V_O–H complex near the a-HfO2/a-SiO2 interface, model 2, 1.0 Å into the amorphous HfO2 from interface 1
functional: HSE06
remark: one site in one model; shallow levels aren't counted; the passivant doesn't stay bonded at the defect; a nearby site is lower; a lower state of another sort isn't counted; its depth differs with its charge
stable charge with the Fermi level at the VBM of amorphous HfO2: 3 e
stable charge with the Fermi level at the CBM of amorphous HfO2: 1 e